First-principles data

## unsupported 6-cation-layer Hf₀.₅Zr₀.₅O₂ (1̄11) slab cleaved from the monoclinic P21/c phase, Hf and Zr in alternate planes, with 2 H2O taken up on each face, doped with 1 Si for Hf per 44 Å² cell, dopants in the outermost cation layer at the face with the higher vacuum level before doping
r2SCAN on r2SCAN+rVV10 geometries results
remark: the same calculation in r2SCAN+rVV10 missed its lab check; includes a lasting rearrangement of the host
energy change on moving Si from the middle of the film to this site (negative if favorable): -1.253 eV per Si

## unsupported 6-cation-layer ZrO₂ (1̄11) slab cleaved from the monoclinic P21/c phase, 2×1 cell, bare, 1 Si_Zr per 89 Å² cell, dopants in the second cation layer
PBEsol on r2SCAN+rVV10 geometries results
remark: the same calculation in r2SCAN+rVV10 missed its lab check
energy change on moving Si from the middle of the film to this site (negative if favorable): -0.163 eV per Si

## freestanding HfO₂ membrane with (001) faces and 6 cation layers, derived from the antipolar orthorhombic Pbca polymorph, hkl with respect to a = 10.0 Å, b = 5.2 Å, c = 5.0 Å, bare surfaces, 1 Si on Hf sites per 52 Å² supercell, dopants in the first cation layer
r2SCAN+rVV10 results
remark: this method missed its lab check
energy change on moving Si from the middle of the film to this site (negative if favorable): -2.612 eV per Si